crystal & case & method & result \\
\hline
uncharged aqueous species [Ta(CHO$_2$)(OH)$_4$(H$_2$O)] & octahedral, singlet, ligand bound by 1 carboxyl O; ligand, in any protonation state: formate & B3LYP-D4/C-PCM with 12 explicit outer waters & ⟨r(Ta–O_carboxyl)⟩ 2.173 angstrom; average Ta–OH bond length 1.922 angstrom; average Ta–O distance to the coordinated water molecules 2.313 angstrom; n$_{HB}$ donated to outer-shell waters 5; H-bond count with outer waters (solute as acceptor) 5 \\
uncharged aqueous species [TaO(C$_4$H$_5$O$_4$)(OH)$_2$(H$_2$O)$_2$] & octahedral, singlet, ligand bound by 1 carboxyl O, protonated at carboxyl O; ligand, in any protonation state: succinate & B3LYP-D4/C-PCM with 12 explicit outer waters & ⟨r(Ta–O_carboxyl)⟩ 2.086 angstrom; d$_{avg}$(Ta=O) 1.785 angstrom; average Ta–OH bond length 1.934 angstrom; average Ta–O distance to the coordinated water molecules 2.286 angstrom; n$_{HB}$ donated to outer-shell waters 5; H-bond count with outer waters (solute as acceptor) 5 \\
[TaO(C$_3$H$_2$O$_4$)(OH)$_2$(H$_2$O)]⁻ anion in water & octahedral, singlet, ligand bound by 2 carboxyl O; ligand, in any protonation state: malonate & B3LYP-D4/C-PCM with 12 explicit outer waters & ⟨r(Ta–O_carboxyl)⟩ 2.099 angstrom; d$_{avg}$(Ta=O) 1.775 angstrom; average Ta–OH bond length 1.965 angstrom; average Ta–O distance to the coordinated water molecules 2.378 angstrom; n$_{HB}$ donated to outer-shell waters 4; H-bond count with outer waters (solute as acceptor) 8 \\
uncharged aqueous species [TaO(C$_2$HO$_4$)(C$_2$O$_4$)(H$_2$O)$_2$] & pentagonal bipyramidal, singlet, ligand bound by 4 carboxyl O, protonated at carboxyl O; ligand, in any protonation state: oxalate & B3LYP-D4/C-PCM with 12 explicit outer waters & ⟨r(Ta–O_carboxyl)⟩ 2.126 angstrom; d$_{avg}$(Ta=O) 1.767 angstrom; average Ta–O distance to the coordinated water molecules 2.216 angstrom; n$_{HB}$ donated to outer-shell waters 5; H-bond count with outer waters (solute as acceptor) 6 \\
aqueous [TaO(C2H4NO2)2(OH)(H2O)] & pentagonal bipyramidal, singlet, ligand bound by 2 amine N and 2 carboxyl O; ligand, in any protonation state: glycinate & B3LYP-D4/C-PCM with 12 explicit outer waters & ⟨r(Ta–O_carboxyl)⟩ 2.120 angstrom; mean coordination bond length ⟨Ta–N(amine)⟩ 2.295 angstrom; d$_{avg}$(Ta=O) 1.768 angstrom; average Ta–OH bond length 2.042 angstrom; average Ta–O distance to the coordinated water molecules 2.289 angstrom; n$_{HB}$ donated to outer-shell waters 5 \\